DFT results

We ran BEEF-vdW, on RPBE's structures on the (1 0 0) surface of cubic Sc3AlN (Pm-3m, No. 221) and found that its adsorption energy of O by BEEF-vdW is -3.68 eV.